DFT results

Within RPBE, Ru(0001) with adsorbed HCHO and no other surface species or termination layer (coverage 0.99 per nm², intact) (remark: the same calculation in r2SCAN+rVV10 missed its lab check) is found to have an adsorption energy, negative when adsorption is favourable of -0.63 eV.
wurtzite ZnO:La with 4.17% cation-site substitution and 2.08% of cation sites vacant for charge compensation (stress-free, one quasi-random Zn45La2O48 cell, single domain) was studied in r²SCAN (remark: not checked against measurements), where its stiffness coefficient C11 equals 182 GPa, its stiffness coefficient C12 equals 111 GPa, its stiffness coefficient C13 equals 96 GPa, its stiffness coefficient C33 equals 193 GPa and its stiffness coefficient C44 equals 35 GPa.
Tetrakis(dimethylamido)hafnium adsorbed on a full inhibitor layer of chlorotrimethylsilane (bound by SiMe3Cl → SiC3H9* + Cl*; 2.0 per nm²) on pristine W(110) (1.48 nm² cell) was studied in r2SCAN+rVV10 (remark: not checked against measurements; the inhibitors move aside, over an unknown barrier), where its adsorption energy of the intact molecule, negative when bound equals -0.95 eV.
the gas-phase reaction NbOBr3 → NbOBr2 + Br was studied in PBE0-D3(BJ) (remark: not checked against measurements), where its bond dissociation enthalpy, ΔH_298 equals 369.2 kJ mol⁻¹ and its entropy change of the reaction at 298 K and 1 bar equals 151 J/(mol K).
Within transition-state theory on r2SCAN+rVV10, one CH4 molecule in amorphous SiO₂ (OH/Si = 1/6, modeled as Si₃₆O₇₅H₆) (remark: not checked against measurements; the glass is a bond-switching model; uncertain by an order of magnitude or more; a real film may be far more permeable; in some cells counted from a lower form of the glass, or a lower path may be missing) is found to have a log10 permeability in mol/(m s Pa) at 25 °C (dilute-gas limit, median of 5 cells) of -30.6, a log10 permeability in mol/(m s Pa) at 200 °C (dilute-gas limit, median of 5 cells) of -24.7 and a log10 permeability in mol/(m s Pa) at 400 °C (dilute-gas limit, median of 5 cells) of -21.6.
A C monovacancy neighboring a C monovacancy (V_C–V_C) in 4H-silicon carbide (4H polytype, charge +1, spin 1/2, on the hexagonal site of C and the quasi-cubic site of C, about Cs symmetry, nucleus: C with 4 Si at 1.88 to 1.89 Å, 4.69 Å from the atom with the most spin, mean of 2 alike) was studied in r2SCAN on HSE06 geometries (remark: in a test radical the isotropic part was over 25% off the all-electron value), where its ¹³C isotropic hyperfine parameter a_iso equals 7.55 MHz and its axial component b of the carbon-13 hyperfine tensor (A∥ = a + 2b) equals 1.26 MHz.
*CH₃ → *CH₂ + *H on Mo₃Si(110) (Si-terminated) was studied in rev-vdW-DF2 (remark: not checked against measurements), where its Δ_rE for separately adsorbed species equals 0.63 eV.
BF₃ adsorbate on a hydroxylated monoclinic HfO₂(1̄11) surface with terminal and bridging OH coverages of 2.3 and 2.3 per nm², respectively (coverage 0.76 per nm², intact) was studied in rev-vdW-DF2//r2SCAN+rVV10 (remark: not checked against measurements), where its adsorption energy, negative when adsorption is favourable equals -1.70 eV.
An O atom (bonded to 2 In and 1 Ga; 2.77 Å from the defect) at an O vacancy holding two H (charge +2; as one H on metal and a hydroxyl; the missing O was bonded to 2 In, 1 Ga and 1 Zn; nearest metals Ga at 1.7 Å, In at 2.2 Å, Zn at 2.6 Å, In at 2.7 Å and Ga at 3.7 Å) in amorphous InGaZnO_x (In/Ga/Zn molar ratio 1/3/2) was studied in LAK on r2SCAN geometries (remark: such values missed their lab check; a learned potential made the glass), where its oxygen-17 quadrupolar coupling C_Q equals 3.18 MHz.
A Ga atom (neighbours O at 1.89, 1.90, 1.92 and 2.05 Å; H at 1.71 Å; nearest metal Ga at 3.09 Å; 1.71 Å from the defect) at interstitial H (charge -1; as H on metal; nearest metals Ga at 1.7 Å, In at 2.0 Å, Ga at 3.3 Å, In at 3.3 Å and In at 3.4 Å) in In-Ga-O in the amorphous phase (In:Ga at. ratio 1:1) was studied in HSE06 on r2SCAN geometries (remark: such values missed their lab check; a learned potential made the glass; usually not the lowest form at this charge), where its ⁷¹Ga C_Q equals 18.1 MHz and its asymmetry parameter η of the electric field gradient tensor equals 0.67.
the conversion of surface-bound Al(CH₃)₂ and MoF₅ into surface-bound Al(CH₃)₂F and MoF₄ on Mo(110) was studied in harmonic transition-state theory on r2SCAN+rVV10//rev-vdW-DF2 (remark: the same calculation in rev-vdW-DF2 missed its lab check on barriers; only an estimate, as no saddle converged), where its log10(k_f/s⁻¹) at 200 °C, per site at unit coverages equals 12.6, its log10(k_f/s⁻¹) at 300 °C, per site at unit coverages equals 12.5 and its log10(k_f/s⁻¹) at 400 °C, per site at unit coverages equals 12.5.
Hf–N bond cleavage in Hf(OH)₃-NHHf(OH)₃ (a cluster model of an oxidized hafnium nitride surface) by OH⁻ in aqueous solution (3 further explicit waters, etchant at 1 mol/L, hydrolysis) was studied in PBE0-D3(BJ)/SMD//B3LYP-D4 (remark: this method missed its lab check; the metal has fewer neighbors than in many solids, so may react far more easily than its film; the metal may hold too few waters; ωB97M-V's barriers on metals are below measured ones; forms with a further bridge, which can be much lower, were left out), where its effective activation Gibbs energy at 25 °C (maximum rise above the lowest preceding minimum, reactants included) equals 41.5 kJ mol⁻¹ and its log10 of the per-bond transition state theory rate in s⁻¹ at 25 °C in 1 M etchant equals 5.5.
Cu on Zn's site in wurtzite ZnO (space group P63mc) (charge 0, spin 1/2, about Cs symmetry, nucleus: Zn with 4 O at 1.97 Å, 3.23 Å from the atom with the most spin) was studied in PBEsol on HSE06 geometries (remark: not a gapped ground state in this method; its structure isn't quite that of the measured centre; the isotropic part lacks core polarization), where its isotropic part of the zinc-67 hyperfine coupling equals -0.45 MHz and its axial hyperfine parameter b(⁶⁷Zn) (where A∥ = a + 2b) equals 0.79 MHz.
Within ωB97M-V/SMD//B3LYP-D4, the second transition state in the aqueous cleavage of the Si-Si bond of Si(SiH3)2(OH)-SiH3 (a cluster model of silicon) by water (helped by ethylenediamine) (3 further explicit waters, etchant at 1 mol/L, associative path; at this point: Si-Si breaks and H transfer) is found to have a Wiberg bond order between the central Si and the leaving Si of 0.63, an IAO atomic charge at the Si centre of 0.81 e and an IAO-derived partial atomic charge on the Si being displaced of 0.06 e.
the asymmetric 22.6° grain boundary (13 -11 3)/(7 13 -9) (Σ13) in fluorite NiSi2 was studied in PBEsol + Landauer transport (remark: the same calculation in r2SCAN missed its lab check on pure metals' clean boundaries; a form of nearly equal energy has another resistance), where its specific resistance (resistance × area) equals 2.39 fΩ m², its mean electron reflection probability for incidence from the (13 1̄1 3) grain equals 58.1 %, its mean electron reflection probability for incidence from the (7 13 9̄) grain equals 59.7 % and its G/A (Landauer) equals 0.2469 ×10¹⁵ S/m².
Mg dopant on the Al sublattice at the (213̄0)-plane 180° domain wall in wurtzite AlN (an IDB* with a kink every 2½ cells, whose step moves those kinks, charge -1, one defect per 123 Å² of wall) was studied in r2SCAN+rVV10, where its distance from Mg to its nearest bonded neighbour at the lowest-energy domain-wall site equals 2.00 Å, its Mg Bader charge at the energetically favored wall site equals 1.69 e, its shortest bond length of Mg in the energetically favored domain equals 2.02 Å and its Bader charge on Mg in the energetically favoured domain equals 1.69 e.
Within RPBE//rev-vdW-DF2, Si₃H₈(ads) → SiH₃SiHSiH₃(ads) + H(ads) on MoSi₂(112) (tetragonal, Si termination, O precoverage 12.1 nm⁻²) (1.24 nm² cell) (remark: the layer has a lower arrangement that the search missed; the surface itself rearranges; may include a further rebuilding of the surface) is found to have a transition-state energy referenced to the vapour-phase reactant of 1.42 eV.
Within RPBE//r2SCAN+rVV10, α-quartz SiO₂(0001) with 9.7 nm⁻² geminal silanols, after Cl substitution of 3.5 nm⁻² OH (1.44 nm² cell) is found to have a shift of the vacuum level from the unmodified surface, relative to the potential deep in the slab of 0.14 eV.
Within r2SCAN on r2SCAN+rVV10 geometries, a C atom (in C5CrO5; bonded to O and Cr) of reacted Cr(CO)6 (split into C5CrO5 (on Cu) and CO (on Cu)) on bare Cu(111) surface (coverage 1.14 per nm²) (remark: other products may be lower; a charge-transfer final state, so the main line may lie higher) is found to have a Bader charge of C with the core hole (hole charge included) of 0.28 e and an increase in the adsorbate's Bader electron population with the core hole (an overestimate of the charge transfer) of 0.82.
A Ga atom (bonded to 4 O at 1.83 to 1.87 Å) in amorphous InGaZnO_x (In/Ga/Zn molar ratio 2/2/1) (defect-free, quenched sample 6) was studied in LAK on r2SCAN geometries (remark: such values missed their lab check; a learned potential made the glass), where its ⁷¹Ga C_Q equals 14.7 MHz.
the aqueous cleavage of the Si-N bond of Si(NH2)3-NHSiH3 (a cluster model of silicon nitride) by NH2OH (by its O) (3 further explicit waters, etchant at 1 mol/L, associative path) was studied in ωB97M-V/SMD//B3LYP-D4 (remark: this method missed its lab check), where its E_el(product complex) − E_el(separated reactants) equals -99.8 kJ mol⁻¹.
Within HSE06 on r2SCAN geometries, an In atom (bonded to 6 O at 2.09 to 2.26 Å) in amorphous In-Ga-Zn oxide (In:Ga:Zn = 2:1:1) (defect-free, quenched sample 3) (remark: such values missed their lab check, which had only other elements; a learned potential made the glass) is found to have a nuclear quadrupole interaction constant C_Q(¹¹⁵In) of 151 MHz.
MoO2Cl2 adsorbed on a full inhibitor layer of ethanol (bound by EtOH + OH* → C2H5O* + H2O; 3.4 per nm²) on a-WO₃ surface (4.1 OH nm⁻²) representing the native oxide of tungsten (1.46 nm² cell) was studied in transition-state theory on ωB97M-V//r2SCAN+rVV10 (remark: not checked against measurements; one patch of a glass that a learned potential made; with estimated vibrations), where its molecular desorption activation energy from the local Arrhenius slope at 400 °C equals 0.78 eV, its log10 of the first-order rate constant for molecular desorption in s⁻¹ at 250 °C equals 9.7, its log10 of the first-order rate constant for molecular desorption in s⁻¹ at 400 °C equals 11.4 and its log10 of the first-order rate constant for molecular desorption in s⁻¹ at 550 °C equals 12.4.
LuRuB₄ (space group Pbam, orthorhombic) (r2SCAN structure, axes c < a < b) was studied in GGA-PBEsol, where its v_F (Fermi-surface average) equals 4.69 ×10⁵ m/s.
Within HSE06 on r2SCAN geometries, Be-doped GaN (P63mc, 2.08% of Ga sites substituted, 9.2×10²⁰ cm⁻³) (periodic array of neutral dopants, at the undoped r2SCAN lattice, no spin-orbit coupling) (remark: this method missed its lab check) is found to have an optical band gap widening of the undoped host with the same number of holes in the rigid-band model of 0.245 eV, a plasma effective mass of holes (undoped host, rigid bands, same carrier density) of 1.38 m0 and an unscreened plasma energy E_p for an equal density of holes in the frozen band structure of the undoped crystal of 0.957 eV.
Within scalar-relativistic MP2, an isolated neutral Mn–Mn atom pair (lowest electronic state found, relative to the separate atoms) (remark: not checked against measurements; far from CCSD(T), as second order isn't enough) is found to have a two-body interaction energy at 1.6 Å separation of -8.684 eV.
Within DFT-LDA, the polar Pca2₁ phase of HfO₂ with 6.25 cat.% Nd and compensating vacancies on 1.56% of O sites (stress-free, one quasi-random Hf30Nd2O63 cell) (remark: not checked against measurements) is found to have an a lattice parameter of 5.206 Å, a b-axis lattice constant of 5.000 Å and a c lattice parameter of 5.035 Å.
F⁻ production by DEA to gas-phase AuF₂ with AuF as the neutral fragment was studied in CCSD(T)//ωB97X-D3(BJ) (remark: not checked against measurements; includes a large, rough spin-orbit shift), where its 0 K thermochemical limit for the reaction equals -0.49 eV.
Within r2SCAN + Boltzmann transport, CsCl-type NiAl(110) + 1 adsorbed Ni atom per cell (93 Å² surface cell) (remark: this method missed its lab check on pure metals) is found to have a non-specularity 1 − p of electron scattering (0 if specular) of 0.383, a surface-scattering contribution to the resistivity–thickness product per surface, thick-film limit, averaged over current directions of 5.31 μΩ cm nm, a (ρ_film − ρ_0)·t/2 for a thick film with two identical surfaces, j ∥ [001] of 4.33 μΩ cm nm, a (ρ_film − ρ_0)·t/2 for a thick film with two identical surfaces, j ∥ [11̄0] of 6.27 μΩ cm nm, a diffuse scattering cross section per defect of 16.6 Å² and a defect-induced increase in the resistivity-thickness product, scaled to a defect density of 1 nm⁻² of 2.30 μΩ cm nm.
The reaction O-BCl2* + H2O → O-BCl(OH)* + HCl (co-reactant's ligand exchange; following O-H* + BCl3 → O-BCl2* + HCl; the grafted B is bonded to one O and one OH of the surface) on OH-covered a-InGaZnO₄ with 6.9 OH nm⁻² (1.16 nm² cell) was studied in rev-vdW-DF2//r2SCAN+rVV10 (remark: r2SCAN+rVV10 missed its lab check on barriers; one patch of a glass that a learned potential made; the barrier may be largely the molecule's release from another site; the saddle covers only part of the step; the saddle may be that of another motion), where its energy barrier measured from the adsorbed state equals 0.54 eV, its E_TS relative to separated reactants equals -0.38 eV and its effective energy barrier including the desorption step (largest climb from any state to any later state) equals 0.90 eV.
Within r²SCAN, IrCuB (space group Fdd2, orthorhombic) (r2SCAN structure, axes c < a < b) is found to have a specific Sharvin conductance, (111) plane of 0.206 ×10¹⁵ S/m².
An O atom (bonded to 1 In, 1 Ga and 1 Zn; 3.70 Å from the defect) at an O vacancy holding one H (charge -1; as H on metal; the missing O was bonded to 4 In; nearest metals In at 1.9 Å, In at 2.0 Å, In at 2.3 Å, In at 2.3 Å and Ga at 3.5 Å) in amorphous In-Ga-Zn oxide (In:Ga:Zn = 3:1:2) was studied in r²SCAN (remark: such values missed their lab check; a learned potential made the glass; metals trap two of the electrons, and in HSE06 such forms are almost never as stable as charge +1), where its oxygen-17 quadrupolar coupling C_Q equals 3.82 MHz and its asymmetry parameter η of the electric field gradient tensor equals 0.71.